DFT results

| formula | space group | case | method | electron effective mass m* [m0] |
|---|---|---|---|---|
| Li2Lu2Pd2SnSi | R3m | on the lattice of Li2Lu2Pd2SiGe | LDA | 0.48 |
| α-CF4 | - | under 4 GPa pressure | PBEsol+D3(BJ) | 0.86 |
| BGaN2 | P3m1, no. 156 | under biaxial strain of -1% in the (0001) plane | HSE06 | 0.40 |
| Al2As3Ga | P3m1, no. 156 | at the lattice parameters of GaAl2P3 | GLLB-SC | 0.31 |
| Cs2I6LiY | Fm-3m, no. 225 | uniaxial strain ε = -1% along [110] | HSE06 | 0.91 |
| Al3Ga2P8Sc3 | Cmm2, no. 35 | (001) biaxial strain, ε_∥ = +1.6%, ε_⊥ = 0 | PBEsol | 0.33 |
| O3PbZr | R-3c, no. 167 | [1-100]–[0001] shear strain: +1.5% | r2SCAN | 0.38 |
| CdCsMg3P3 | Pmm2, no. 25 | - | r2SCAN | 0.36 |